Simulation summary

| Crystal | Symmetry | System | Theory | Result |
|---|---|---|---|---|
| Hf4TiCN4 | I4/m | neutral nitrogen vacancy (VN), 30 atoms/cell | r2SCAN+SOC | near-Fermi-level density of states (DOS, window half-width ≈ 0.4 eV) 0.329 states/eV per atom |
| BaTiF5 | C2/c | - | DFT-HSE06 | calculated widest gap in the density of states around E_F 4.520 eV; calculated ε(lowest unoccupied) − ε(highest occupied) 3.245 eV; maximum site-projected spin moment 0.909 μB |